Simulation summary

| Compound | Symmetry | Functional | Enthalpy of formation [eV atom⁻¹] |
|---|---|---|---|
| AlGaSb2O8 | P2 | r2SCAN meta-GGA | -2.0 |